Simulation summary

fluorinated m-HfO2(-111) slab with F coverage of 18.3 nm⁻², one impact of a neutral 25 eV Ar atom, incident at 30° from the normal, on a line that passes 1.72 Å from F 1.0 Å above the top and 1.09 Å from Hf 0.5 Å below the top, slab at 0 K; r²SCAN molecular dynamics (remark: not checked against measurements; one trajectory, not a mean); kinetic energy E_k of Ar after scattering from the surface 2.78 eV; ratio of outgoing to incoming kinetic energy for scattered argon 11.1 %; θ_out of reflected Ar w.r.t. the surface normal 26 degrees; scattering angle θ of reflected argon (from the direction of incidence) 124 degrees
α-cristobalite SiO2(101) at 4.9 single silanols nm⁻² after addition of HCl (2.5 nm⁻²), one impact of a neutral 25 eV Ar atom, incident along the normal, on a line that passes 1.64 Å from O 0.3 Å below the top and 1.97 Å from H at the top, slab at 0 K; r²SCAN molecular dynamics (remark: not checked against measurements; the total energy wasn't well conserved; one trajectory, not a mean); kinetic energy E_k of Ar after scattering from the surface 0.62 eV; ratio of outgoing to incoming kinetic energy for scattered argon 2.5 %